Calculated properties

compound  case  functional  remark  reaction enthalpy at 298 K [eV]
reaction Rh(C2H4)2(acac)(g) + 7 HCOOH(g) → Rh(s) + 16 CO(g) + 29/2 H2(g)  acac: acetylacetonate  ωB97M-V with measured sublimation enthalpies  this method missed its lab check  12.29
reaction Ru(acac)2(CO)2(g) + 9 O2(g) → Ru(s) + 12 CO2(g) + 7 H2(g)  acac: acetylacetonate  CCSD(T) with measured sublimation enthalpies  -  -37.71
reaction 2 MoOCl3(g) + 4 HI(g) → Mo(s) + MoO2Cl2(g) + 2 I2(g) + 4 HCl(g)  -  CCSD(T) with measured sublimation enthalpies  -  -0.32